First-principles data

| compound | space group | theory | remark | In2Au4BiSb–In2Ag4BiSb mixing energy (Amm2 endmembers as reference) [meV/atom] |
|---|---|---|---|---|
| In4Ag7AuBi2Sb2 | Cm | optB88-vdW | doubtful: it includes the strain energy of another functional's geometry | 0.299 |
| Ag2 Au2 Bi1 In2 Sb1 | Amm2 | DFT-r2SCAN | doubtful: the cell and its end members may not have kept one structure | 0.976 |